Calculated properties

- gaseous Co(CO)2(NO), name: dicarbonyl(nitrosyl)cobalt: PBE0-D3(BJ)//ωB97X-D3(BJ) (remark: not checked against measurements) adiabatic ionization energy 7.57 eV, vertical electron affinity 1.30 eV, adiabatic electron affinity 1.77 eV, anion vertical detachment energy 2.08 eV
- CH$_2$NH$_2$(a) → CH$_2$(a) + NH$_2$(a) on the ruthenium (10$\bar{1}$5) surface: rev-vdW-DF2 (remark: this method missed its lab check) activation barrier from the adsorbed reactant 1.09 eV